Computed values

rutile-type iridium oxide, neutral v$_{\mathrm{O}}$, Ir-rich limit, 24-atom supercell | PET-OMAD-S (machine-learned potential) | defect formation energy 2.4 eV
Sn$_2$Mg$_2$As$_3$ (R3m), neutral v$_{\mathrm{Sn}}$ (3-fold site), 28-atom supercell, elemental reference states | PET-MAD-S 1.6 (machine-learned potential) | defect formation energy 0.9 eV
Pt$_4$MoZrSi$_6$ (Pm), neutral Pt$_{\mathrm{i}}$, 24-atom supercell, elemental reference states | PET-MAD-S 1.6 (machine-learned potential) | defect formation energy 1.7 eV
Zn$_4$TeSe$_2$S (P$\bar{4}$2m), neutral Zn$_{\mathrm{i}}$, 32-atom supercell, elemental reference states | PBE (remark: doubtful: it includes the strain energy of another functional's geometry) | defect formation energy 3.1 eV
Mo$_2$W$_2$S$_7$Se (Pm), neutral W$_{\mathrm{Mo}}$ (next to 6 S), 24-atom supercell, elemental reference states | PET-OMat-S+D3(BJ) (machine-learned potential) | defect formation energy 0.2 eV
GaAlSb2 (R3m), neutral Sb vacancy (next to 3 Al and 1 Ga), 28-atom cell, from the pure elements | PBEsol (remark: doubtful) | defect formation energy 3.2 eV
ordered In$_{0.5}$Ga$_{0.5}$As (P1), neutral v$_{\mathrm{As}}$ (site 6 of 6), 24-atom supercell, elemental reference states | MACE-MPA-0+D3(BJ) (machine-learned potential) | defect formation energy 1.4 eV
Sc4InN5 (Immm), neutral N vacancy (site 2 of 3), 30-atom cell, from the pure elements | PBE | defect formation energy 2.2 eV
AlGaS$_3$ (C2/m), neutral Ga$_{\mathrm{Al}}$, 30-atom supercell, elemental reference states | SevenNet-l3i5+D3(BJ) (machine-learned potential) | defect formation energy 1.3 eV
2H-molybdenum ditelluride, neutral Mo$_{\mathrm{Te}}$, Mo-rich limit, 24-atom supercell | MACE-MPA-0 (machine-learned potential) (remark: doubtful: it includes the strain energy of another functional's geometry) | defect formation energy 2.9 eV
Ga$_2$InP$_3$ (P3m1), neutral v$_{\mathrm{P}}$ (next to 4 Ga), 24-atom supercell, elemental reference states | SevenNet-0 (machine-learned potential) | defect formation energy 2.4 eV
ordered Hf$_{0.5}$Ti$_{0.5}$O$_2$ (Pmc2$_1$), neutral v$_{\mathrm{Hf}}$, 24-atom supercell, elemental reference states | PET-OMat-S (machine-learned potential) | defect formation energy 15.1 eV
ordered Si$_{0.5}$Ge$_{0.375}$Sn$_{0.125}$ (P3m1), neutral v$_{\mathrm{Si}}$ (next to 4 Ge), 32-atom supercell, elemental reference states | PBE | defect formation energy 1.9 eV
ordered Zr$_{0.5}$Hf$_{0.5}$O$_2$ (I$\bar{4}$m2), neutral v$_{\mathrm{Hf}}$, 30-atom supercell, elemental reference states | LDA (remark: doubtful: it includes the strain energy of another functional's geometry) | defect formation energy 19.0 eV
ordered W$_{0.75}$Mo$_{0.25}$S$_2$ (Imm2), neutral v$_{\mathrm{W}}$ (site 1 of 2), 24-atom supercell, elemental reference states | PBE+D3(BJ) | defect formation energy 6.7 eV
theta-CuAl$_2$ (I4/mcm), neutral v$_{\mathrm{Al}}$, Al-rich limit, 24-atom supercell | LDA (remark: doubtful: it includes the strain energy of another functional's geometry) | defect formation energy 1.7 eV
GeTiO$_4$ (F$\bar{4}$3m), neutral v$_{\mathrm{Ge}}$, 24-atom supercell, elemental reference states | PBEsol | defect formation energy 13.4 eV
In3GaO6 (R3), neutral In interstitial, 40-atom cell, from the pure elements | revPBE (remark: doubtful: it includes the strain energy of another functional's geometry) | defect formation energy 5.8 eV
GeSiO4 (P-421m), neutral Si vacancy, 24-atom cell, from the pure elements | PBEsol | defect formation energy 14.4 eV
SnMgO$_2$ (Pm), neutral Sn$_{\mathrm{i}}$, 24-atom supercell, elemental reference states | r2SCAN+D3(BJ) | defect formation energy 1.7 eV
WS2 (P63/mmc), neutral Li interstitial, 24-atom cell, W-rich | PBE (remark: doubtful: it includes the strain energy of another functional's geometry) | defect formation energy 0.0 eV
CdSnSeTe (R3m), neutral Sn$_{\mathrm{Se}}$, 28-atom supercell, elemental reference states | r2SCAN+SOC (remark: doubtful: it includes the strain energy of another functional's geometry) | defect formation energy 1.5 eV
ReO3-type tungsten(VI) oxide, neutral v$_{\mathrm{O}}$, W-rich limit, 32-atom supercell | PBE (remark: doubtful: it includes the strain energy of another functional's geometry) | defect formation energy 0.4 eV
Tl$_2$Pt (I4/mcm), neutral H$_{\mathrm{i}}$, Tl-rich limit, 24-atom supercell | r2SCAN+SOC (remark: doubtful: it includes the strain energy of another functional's geometry) | defect formation energy 0.4 eV